PBEsol, with HSE06's band energies predicts that chalcopyrite BeGeAs2 (carriers: holes) has an acoustic-phonon share of the inverse hole mobility 1/μh (nearest 5%) of 15 % and a valence-band DOS mass m*_DOS based on HSE06 band energies of 0.41 m0.